DFT results

formula & space group & method & result \\
\hline
Li₂CaMoF₈ & I4̄, No. 82 & HSE06 hybrid DFT & max. abs. magnetic moment per Mo atom (within atomic spheres) 1.23 μ_B \\
Zr₂Ni₉Zn & P4/mmm, No. 123 & r2SCAN meta-GGA & Zr 4d orbital occupancy per atom 3.3; EF-referenced center of mass of the occupied Zr 4d partial DOS -3.06 eV; Ni 3d orbital occupancy per atom 8.9; EF-referenced center of mass of the occupied Ni 3d partial DOS -1.92 eV; Zn 3d orbital occupancy per atom 10; EF-referenced center of mass of the occupied Zn 3d partial DOS -7.17 eV \\
Cu2Ge(PO4)2(OH)2·4H2O & P21/c & r²SCAN+U & H 1s orbital occupancy per atom 0.3; VBM-referenced center of mass of the occupied H 1s partial DOS -6.75 eV; P 3p orbital occupancy per atom 1.1; VBM-referenced center of mass of the occupied P 3p partial DOS -5.21 eV; O 2p orbital occupancy per atom 5.0; VBM-referenced center of mass of the occupied O 2p partial DOS -3.33 eV \\
PbSiH₂F₈ & C2/m, No. 12 & HSE06 hybrid DFT & computed band-gap energy 6.39 eV \\
LiInSi & F4̄3m, No. 216 & r2SCAN meta-GGA & energy above the hull (EAH) 37 meV atom⁻¹; cohesive energy 3.09 eV atom⁻¹; density 4.11 g cm⁻³ \\
NiCuGa₂ & Pnma, No. 62 & r2SCAN meta-GGA & unscreened Drude plasma frequency ħω_p 5.56 eV; smallest eigenvalue of the unscreened plasma frequency tensor 4.36 eV; lowest plasmon excitation energy 15.31 eV; solar absorptance of an opaque sample 39 %; visible light transmission (VLT) through a 10 nm film 18 %; width of the energy range where the principal components of Re ε differ in sign 0.00 eV \\
Li₂NpO₄ & Imma, No. 74 & r2SCAN meta-GGA & magnitude of the Np spin magnetic moment with spin-orbit coupling 0.84 μ_B \\
Ti2NiRuSb2 & I-42d & r²SCAN + SOC & valence-band ΔSO 0.099 eV; spin splitting of the valence band 0.00 meV; valence-band spin-splitting strength αv 0.07 eV Å; conduction-electron spin splitting 0.00 meV \\
Cu2Au5 & C2/c & r2SCAN meta-GGA & Cu 3d orbital occupancy per atom 9.8; EF-referenced center of mass of the occupied Cu 3d partial DOS -2.36 eV; Au 5d orbital occupancy per atom 9.8; EF-referenced center of mass of the occupied Au 5d partial DOS -4.49 eV \\
ZrNb₂Al₅ & I4/mmm, No. 139 & r2SCAN meta-GGA & imaginary part of the dielectric constant due to interband transitions at 0.5 eV 56; imaginary part of the dielectric constant due to interband transitions at 0.75 eV 48; imaginary part of the dielectric constant due to interband transitions at 1 eV 31; imaginary part of the dielectric constant due to interband transitions at 1.25 eV 21; imaginary part of the dielectric constant due to interband transitions at 1.5 eV 22; imaginary part of the dielectric constant due to interband transitions at 2 eV 23 \\
Li₃WO₄ & P1̄, No. 2 & r²SCAN+U & energy spacing of the two uppermost valence bands 1.96 eV \\
Li3NpSe4 & P2/c & r2SCAN meta-GGA & hole effective mass along [010] 1.4 m_e; hole effective mass at 3 degrees from the crystallographic c direction 1.8 m_e; hole effective mass at 3 degrees from the direction perpendicular to the bc plane 14 m_e \\
tychite (Na₆Mg₂(CO₃)₄(SO₄)) & - & r2SCAN meta-GGA & formation energy -2.02 eV atom⁻¹ \\
La₃Pd₇Si₄ & C2/m, No. 12 & r2SCAN meta-GGA & formation energy -0.88 eV atom⁻¹ \\
SrVO3Cl & Pnma & HSE06 hybrid DFT & computed direct gap Eg^dir 3.43 eV; computed band-gap energy (incl. SOC) 3.43 eV \\
BaAlSn3 & I4mm & r2SCAN meta-GGA & electronic density of states at the Fermi level N(EF) 0.35 per eV per atom \\
Y₂CoGa₄Ge₂ & I4/mmm, No. 139 & r2SCAN meta-GGA & compression modulus 92 GPa \\
CaY₃Se₄ & Cmmm, No. 65 & r2SCAN meta-GGA & imaginary part of the dielectric constant due to interband transitions at 0.5 eV 55; imaginary part of the dielectric constant due to interband transitions at 0.75 eV 11; imaginary part of the dielectric constant due to interband transitions at 1 eV 3.8; imaginary part of the dielectric constant due to interband transitions at 1.25 eV 2.2; imaginary part of the dielectric constant due to interband transitions at 1.5 eV 1.7; imaginary part of the dielectric constant due to interband transitions at 2 eV 1.4 \\
Ac₂Mn₂O₃Se₂ & I4/mmm, No. 139 & r2SCAN meta-GGA & maximum sphere-projected spin moment 3.98 μ_B; stabilization energy of the best altermagnetic state over the best competing magnetic state -0.2 meV per magnetic atom \\
ScMnSi & P4/nmm, No. 129 & r2SCAN meta-GGA & Mn–Si nearest-neighbor distance 2.51 angstrom; Sc–Si nearest-neighbor distance 2.81 angstrom \\
Hg2GaBr & P21/m & r²SCAN+rVV10 & maximum ρλ over the transport axes 111 ×10⁻¹⁶ Ω m² \\
NaMg₂IO₆ & Pnnm, No. 58 & r2SCAN meta-GGA & c-axis hole mass mh,c 1.8 m_e; hole effective mass along [010] 2.7 m_e; effective mass of holes in the a direction 8.4 m_e \\
Ca₂Ag₅Al₅ & Amm2, No. 38 & r2SCAN meta-GGA & Ag 4d orbital occupancy per atom 9.8; EF-referenced center of mass of the occupied Ag 4d partial DOS -5.61 eV; Al 3p orbital occupancy per atom 2.7; EF-referenced center of mass of the occupied Al 3p partial DOS -3.24 eV \\
CaTaO₂N & P2₁/c, No. 14 & r2SCAN meta-GGA & hole effective mass along [010] 0.41 m_e; effective mass of holes in the a direction 0.52 m_e; effective mass of holes along c* 11 m_e \\